Zr3Al3C5 (P63/mmc), wavelength: 555, thickness: 200 by PBEsol → a* (redness/greenness) -3, CIELAB b* -6, C* 7, flat-surface solar absorptance 59 %, visible light transmission (VLT) at 200 nm film thickness 0.00 %, bandwidth of hyperbolic dispersion 0.60 eV
rhombohedral Tl2Zr(BO3)2 (R-3m, rhombohedral) by optB86b-vdW → volume 14.2 Å3/atom